Within DFT-r2SCAN, amorphous La2O3-doped Al2O3 (18 mol% La2O3) (remark: a learned potential made the glass) is found to have an εs of 12.6. amorphous HfO2-ZrO2-Al2O3 (molar ratio 77.3:19.6:3.1) was studied in r²SCAN with HSE06's shift (remark: a learned potential made the glass), where its theoretical Tauc bandgap Eg equals 5.33 eV and its real part of the refractive index at 633 nm equals 2.104.